Calculated properties

monoclinic HfO2 in P21/c, interstitial Ta, net spin 0 μB at charge +3 and 1 μB at charge +2 / HSE06 (remark: the spin is unsure; a lower electronic state was found; such values missed their lab check) / free-to-bound emission linewidth at 0 K (electron capture in charge state +3): 0.48 eV